First-principles data

Crystal, Symmetry, System, Theory, Result
AlGa3P2As2, Pmm2, at 0.5 GPa, DD-r2SCANH, computed minimum direct band gap 2.260 eV
Ga2Co, P4/mmm, +1% biaxial strain in the (110) plane, rev-vdW-DF2, computed energy band gap 0.00 eV
NbTaCN, P63mc, -, r²SCAN, length of lattice vector a 3.124 Å; unit-cell edge length c 10.56 Å; density 11.15 g/cm3; nearest-neighbor distance averaged over all atoms 2.189 Å
Al4PdNiRu4, Amm2, -1% uniaxial strain along [001], r²SCAN, lowest q = 0 optical phonon frequency ν_opt (minus sign if imaginary) -43.47 cm⁻¹